Computed values

Formula, Space group, observed, Functional, Remark, Formation energy [eV per atom]
Cu4GaO8V, No. 119, -, r²SCAN, doubtful, -1.39
Cl12GaK4Ta, No. 166, -, GGA-PBE, -, -1.77
NbO8TiV2, No. 47, -, RPBE, doubtful: it includes the strain energy of another functional's geometry, -2.40
B1 zinc monosulfide, -, "ZnS (zinc blende, F-43m): formation enthalpy -1.07 eV/atom (298 K)", GGA-PBEsol, -, -0.54
Ge3Si5, No. 156, -, PET-MAD-S 1.6 (machine-learned potential), -, 0.02
HgMgTe3Zn, No. 44, -, GGA-PBEsol, -, -0.45
Sc2S2Se, P-3m1, -, PBE+D3(BJ), -, -1.53
Ge15Pb, No. 156, -, r²SCAN, -, 0.08
HgPb2Sn, Cm, -, GGA-PBEsol, -, 0.00
Zn2Cd3Sn3O8, P4mm, -, DFT-LDA, doubtful: it includes the strain energy of another functional's geometry, -1.13
siderite (iron(II) carbonate), -, "formation enthalpy -747.68 kJ/mol (siderite, 298 K)", GGA-PBEsol, -, -1.23
In4SSeTe2, No. 119, -, GGA-PBEsol, -, -0.34
BaClPZr, No. 160, -, PET-OMat-S (machine-learned potential), -, -1.33
GeO2Zn, No. 36, -, GGA-PBE, doubtful: it includes the strain energy of another functional's geometry, -1.13
AlGa2N3, No. 146, -, PET-OMat-S+D3(BJ) (machine-learned potential), -, -0.93
AlCo8Mn4Si3, No. 166, -, GGA-PBE, -, -0.43
C2GeSi2, No. 160, -, GGA-PBEsol, -, 0.22
lithium magnesium nitride (LiMgN), No. 131, -, GGA-PBEsol, -, -0.66
Pb3SSe2, Immm, -, GGA-PBE, -, -0.56
Se3TeVW, No. 156, -, GGA-PBEsol, doubtful: it includes the strain energy of another functional's geometry, -0.47
MoW, No. 65, -, DFT-LDA, -, 0.00
Ir2N, P63/mmc, -, PET-MAD-S 1.6 (machine-learned potential), -, 1.01
LaO6TiY2, No. 156, -, WC, doubtful: it includes the strain energy of another functional's geometry, -3.25
GaIn3SSe3, No. 156, -, PET-OMat-S+D3(BJ) (machine-learned potential), -, -0.52
K2Se3Sn, No. 2, -, GGA-PBEsol, -, -0.86
BaCuGaP2, No. 119, -, GGA-PBEsol, -, -0.63
SnTe4W, No. 156, -, optB88-vdW, -, 0.16
CoF3Na, No. 62, -, PBE+U, -, -2.63
Al2O6SrZr, No. 121, -, GGA-PBE, doubtful: it includes the strain energy of another functional's geometry, -2.99
Al6NP5, No. 21, -, SevenNet-0 (machine-learned potential), -, -0.67
Sn3GeSe4, Imma, -, r²SCAN, -, -0.33
CsAu2I3, Cmcm, -, GGA-PBE, -, -0.61